crystal & space group & case & theory & remark & result \\
\hline
Ag2LiSO4F & P-42m, No. 111 & - & optB86b-vdW & doubtful: the cell and its end members may not have kept one structure & energy of mixing from Ag3SO4F and Li3SO4F in the P-43m structure 20.82 meV/atom \\
CdGeP2 & P-4m2 & on the lattice of ZnGeP2 & DFT (PBEsol) & - & density of states within about 0.2 eV of the Fermi level 0.036 states/eV per atom \\
In2Al2SbAs3 & P-4m2 & -1.5% uniaxial strain along [001] & DFT (LDA) & - & lowest optical phonon at the zone centre (negative if imaginary) 35.94 cm⁻¹ \\
Cu4SSeTe2 & P3m1, No. 156 & (10-10)-plane biaxial strain: +2% & HISS+SOC & - & computed band gap 0.00 eV \\
SnAl2Ni3 & P-3m1, No. 164 & - & DFT (LDA) & - & formation energy -0.48 eV per atom \\
HgSbP & P3m1, No. 156 & - & HSE12s+SOC & - & computed band gap 0.00 eV \\
La4S2TeSeH4 & C2/m & +1.5% biaxial strain in the (010) plane & hybrid DFT (HSE06) & - & computed smallest direct gap 2.791 eV \\
Nb2ZrHf3N6 & P-6m2, No. 187 & - & hybrid DFT (HSE06) & - & density of states within about 0.4 eV of the Fermi level 0.281 states/eV per atom \\
ZnOsCs2C6N6 & Fm-3m, No. 225 & - & DFT (LDA) & - & volume 17.9 Å³ per atom \\
ZnTi2N & P6_3/mmc, No. 194 & (0001)-plane biaxial strain: +2% & DFT (PBEsol) & - & density of states within about 0.2 eV of the Fermi level 0.467 states/eV per atom; energy relative to the unstrained cell 10.59 meV/atom; mean in-plane stress, positive in tension 6.734 GPa \\
Mg2Zn2S3Te & P3m1 & on the lattice of Cd2Zn2S3Te & hybrid DFT (HSE06) & - & computed smallest direct gap 1.038 eV \\
Zn2Mg3S3Se2 & R3m, No. 160 & -2.25% [1-100] uniaxial strain, lateral dimensions fixed & DFT (PBEsol) & without LO-TO splitting & highest zone-center phonon frequency 391 cm⁻¹ \\
Sn4NiPd & P4/mmm, No. 123 & - & WC & - & volume 21.2 Å³ per atom \\
K3AuO & Pm-3m & - & DFT (PBEsol) & - & Poisson's ratio (Hill average) 0.251; longitudinal speed of sound in a polycrystal 3.129 km/s; transverse speed of sound in a polycrystal 1.804 km/s; elastic Debye temperature 195.9 K \\
CsC2O2 & C2/m, No. 12 & -1.2% [010] uniaxial strain & DFT (r2SCAN) & - & longest distance from Cs to its first shell of neighbours 3.181 Å; mean transverse strain 0.553 % \\
Ga4NP2Sb & P3m1 & -2% uniaxial strain along [1-100] & r²SCAN+rVV10 & - & density of states within about 0.2 eV of the Fermi level 0.105 states/eV per atom \\
MgNi2FeN & P4/mmm, No. 123 & - & hybrid DFT (HSE06) & - & computed band gap 0.00 eV \\
MgAgAs-type PtTiGe & - & (001)-plane biaxial strain: +0.8% & DFT (r2SCAN) & - & computed band gap 1.05 eV \\
LaMgGe2 & P4/mmm, No. 123 & - & DFT (r2SCAN) & - & volume 23.0 Å³ per atom \\
GaCdNi & Amm2, No. 38 & - & DFT (r2SCAN) & - & density of states within about 0.2 eV of the Fermi level 0.422 states/eV per atom \\
W3NbCN3 & P3m1, No. 156 & - & hybrid DFT (HSE06) & - & volume 10.3 Å³ per atom \\
Bi4CdSb4Se & R3m, No. 160 & - & DFT (r2SCAN) & - & density of states within about 0.2 eV of the Fermi level 0.096 states/eV per atom \\
Cu2SnTe3 & Imm2 & -1.6% biaxial strain in the (001) plane & DFT (r2SCAN) & - & lowest optical phonon at the zone centre (negative if imaginary) 47.00 cm⁻¹ \\
KGeH3 & R3m, No. 160 & - & PET-OMAD-S (machine-learned potential) & without LO-TO splitting & highest zone-center phonon frequency 1660 cm⁻¹ \\
AgK2LiO2 & I4/mmm, No. 139 & - & r²SCAN+D3(BJ) & - & volume 19.1 Å³ per atom \\
ScY5Se3S3 & Cm, No. 8 & - & hybrid DFT (HSE06) & - & volume 21.9 Å³ per atom \\
Mo2Si & I4/mcm, No. 140 & - & HSE03 & without LO-TO splitting & highest zone-center phonon frequency 474 cm⁻¹ \\
SbGaPAs & R3m, No. 160 & - & PBEsol+D3(BJ) & - & density of states within about 0.2 eV of the Fermi level 0.123 states/eV per atom \\
Mg3ZnO4 & P4/nmm & - & hybrid DFT (HSE06) & - & computed band gap 4.46 eV \\
ZnPt2Sc3 & P4/mmm, No. 123 & - & DFT (PBEsol) & - & Drude plasma energy (mean over directions) 4.698 eV; Drude plasma energy (in the basal plane) 5.484 eV; Drude plasma energy (along c) 2.464 eV; resistivity times mean free path, ρλ (mean over directions) 12.31 10⁻¹⁶ Ω m²; resistivity times mean free path, ρλ (in the basal plane) 9.337 10⁻¹⁶ Ω m²; resistivity times mean free path, ρλ (along c) 33.88 10⁻¹⁶ Ω m² \\
AlAsO4 & I-4 & +1% biaxial strain in the (001) plane & DD-r²SCANH & - & computed band gap 9.39 eV \\
HfCo2Si2 & I4/mmm, No. 139 & (100)-plane biaxial strain: +1.5% & optB88-vdW & - & density of states within about 0.2 eV of the Fermi level 0.525 states/eV per atom; energy relative to the unstrained cell 5.824 meV/atom; mean in-plane stress, positive in tension 4.668 GPa \\